First-principles data

gas-phase reaction Mo(OMe)6 → Mo(OMe)5 + OMe by PBE0-D3(BJ) → Mo-O internuclear distance to the outgoing ligand in the undissociated reactant 1.905 angstrom, sum of Wiberg-Mayer bond orders to the leaving ligand 0.81, relaxed force constant of the cleaved bond, before cleavage 280 N/m, Bader charge of the leaving ligand in the reactant -0.50 e, unrelaxed electronic dissociation energy 343 kJ/mol